Compound; Case; Functional; Ni-O internuclear distance across the new bond in the optimized product structure [Å]
α-cristobalite SiO2(101) with 4.9 single silanols per nm²; reaction Ni(CO)4 → Ni(CO)3* + CO (neutral ligand's displacement), 1.63 nm² cell; r2SCAN+rVV10; 2.16